Calculated properties

Task: estimate the MACE-MPA-0 (machine-learned potential) result for Cu_Cr in GaCr2C MAX phase (P6_3/mmc, hexagonal) (on 1 of 16 sublattice sites).
Answer: energy of substitution 1.7 eV

Q: What does r²SCAN+SOC give for Al_Zr in tetragonal Zr2Si (zirconium silicide) (I4/mcm, tetragonal) (on 1 of 16 sublattice sites)?
A: The energy of substitution is 1.4 eV.

Task: estimate the rev-vdW-DF2 result for As_Sb (next to 3 Hf and 2 Mo) in monoclinic HfMoSb4 (hafnium molybdenum antimonide) (Cm, monoclinic) (on 1 of 32 sublattice sites) (remark: doubtful: it includes the strain energy of another functional's geometry).
Answer: energy of substitution -0.3 eV

Q: What does r²SCAN+D3(BJ) give for Sb substituting for Sn (site 1 of 2) in ZrSnS3Se (P3m1) (1 in 6)?
A: The energy of substitution is 1.1 eV.